Calculated properties

In2Ag3Ca2 [No. 12] was studied in r2SCAN meta-GGA, where its per-atom electron population of the occupied Ag(4d) states equals 9.8, its centroid of the occupied Ag 4d PDOS (EF = 0) equals -4.95 eV, its per-atom electron population of the occupied In(5s) states equals 1.6, its centroid of the occupied In 5s PDOS (EF = 0) equals -5.41 eV, its per-atom electron population of the occupied In(5p) states equals 2.9 and its centroid of the occupied In 5p PDOS (EF = 0) equals -1.95 eV. CuCa2Sr3 [No. 71] was studied in r2SCAN meta-GGA, where its mean net atomic charge of Sr from Bader analysis equals 0.99 e, its mean net atomic charge of Ca from Bader analysis equals -0.48 e and its mean net atomic charge of Cu from Bader analysis equals -2.00 e. Within r2SCAN meta-GGA, Zn2AuTa [No. 99] is found to have a ⟨ε2^inter⟩ (800–2500 nm) of 28. MnGe6Se8 [No. 148] was studied in r2SCAN+rVV10, where its saturation magnetization equals 0.095 T. Within r2SCAN meta-GGA, AlGaCu2Y [No. 129] is found to have a mean net atomic charge of Y from Bader analysis of 1.72 e, a mean net atomic charge of Cu from Bader analysis of -1.26 e, a mean net atomic charge of Ga from Bader analysis of -0.38 e and a mean net atomic charge of Al from Bader analysis of 1.18 e. TiAgTeO6 [No. 15] was studied in HSE06 hybrid DFT, where its calculated band gap Eg equals 1.90 eV. GaRh6Cr5 [No. 71] was studied in r2SCAN meta-GGA, where its ρλ figure of merit along the worst transport axis equals 19.8 ×10⁻¹⁶ Ω m². Within r2SCAN+rVV10, Rb2SiTeSe2 [No. 12] is found to have an energy above the convex hull of 1 meV per atom, a cohesive energy per atom of 3.43 eV per atom, a calculated density of 3.84 g/cc and an energy of formation including the spin-orbit interaction of -1.027 eV per atom.